| Compound | expt. | Theory | Hole mass (harmonic mean over directions) [m_e] | Shear modulus (Hill average) [GPa] | Young's modulus (Hill average) [GPa] | Elastic constant C11 [GPa] | Elastic constant C12 [GPa] | Elastic constant C44 [GPa] |
|---|---|---|---|---|---|---|---|---|
| indium phosphide (InP) | hole mass 0.4 m_e (298 K), shear modulus 36.5 GPa (zincblende, isotropic polycrystal average), Young's modulus 95 GPa (polycrystal), C11 101.1 GPa (zincblende, 300 K), C12 57.6 GPa (cubic ZnS structure), C44 46 GPa (cubic ZnS structure) | PBEsol | 0.112 | 31.99 | 82.64 | 93.25 | 52.50 | 43.30 |